Calculated properties

SnCuGe (F-43m); HSE06; formation energy: 0.16 eV/atom
TiMoSi (Fmmm); LDA; density of states within about 0.2 eV of the Fermi level: 0.862 states/eV per atom
Pb4SSeTe2 (R3m, no. 160); HSE06 (remark: without LO-TO splitting); highest zone-center phonon: 253 cm-1
Zr2CN (Pmma); rMS-RPBEl; density of states within about 0.2 eV of the Fermi level: 0.380 states/eV per atom